r2SCAN+rVV10 gives orthorhombic CdFrTe$_3$Yb [Cmcm] a PDOS(E$_F$) of ytterbium 5d orbitals per eV per atom of Yb of 0.042, a PDOS(E$_F$) of ytterbium 4f orbitals per eV per atom of Yb of 2.40, a PDOS(E$_F$) of cadmium 4d orbitals per eV per atom of Cd of 0.014, a PDOS(E$_F$) of tellurium 5s orbitals per eV per atom of Te of 0.004 and a PDOS(E$_F$) of tellurium 5p orbitals per eV per atom of Te of 0.49.